Computed values

Task: estimate the HSE06-D3//r²SCAN+rVV10 result for InMe3 adsorbed on GaAs(100)-(2×2), ending in As-S pairs (coverage 0.78 per nm², reacted: split into InC2H6 (on As and S) and CH3 (on As), 1 In-C bond opened) (remark: not checked against measurements; other products may be lower).
Answer: adsorption energy with surface reaction, referenced to the gas-phase molecule (exothermic negative) -2.19 eV